Formula & System & Method & Remark & Result \\
\hline
glassy SiO_x at x = 1.5 (Si$_{44}$O$_{66}$ structural model) & one triplet O2 molecule, at one cell's bottleneck, in a ring of 6 Si and 6 O atoms, centred 1.99 Å from the nearest atom of the undisturbed glass, closest contact O to O 2.37 Å, at the transition state & r²SCAN+rVV10 & the glass is a bond-switching model; the search can miss sites where the gas takes an electron or reacts & Bader charge of the molecule -0.09 e; share of the free molecule's spin that stays on it 0.95; bond length in the molecule 1.232 Å; largest displacement of an atom of the glass 0.42 Å; strain energy of the glass 0.40 eV \\
amorphous SiO$_{2}$ (OH/Si = 1/6, modeled as Si$_{36}$O$_{75}$H$_{6}$) & one NO molecule, lowest-energy interstitial site of one cell, centre 3.09 Å from the nearest pristine host atom, shortest contact with the host N···H 2.79 Å, static configuration & r²SCAN+rVV10 & the glass is a bond-switching model; the search can miss sites where the gas takes an electron or reacts & Bader charge of the molecule -0.01 e; share of the free molecule's spin that stays on it 0.99; bond length in the molecule 1.166 Å; largest displacement of an atom of the glass 0.09 Å; strain energy of the glass 0.00 eV \\
a-InGaZnO$_{4}$ & one N2 molecule, lowest-energy interstitial site of one cell, centre 1.25 Å from the nearest pristine host atom, shortest contact with the host N···In 2.45 Å, static configuration & r²SCAN+rVV10 & a learned potential made the glass; bonds of the glass change & Bader charge of the molecule -0.09 e; bond length in the molecule 1.114 Å; largest displacement of an atom of the glass 1.77 Å; strain energy of the glass 0.65 eV; strain energy that stays once the gas is removed 0.38 eV \\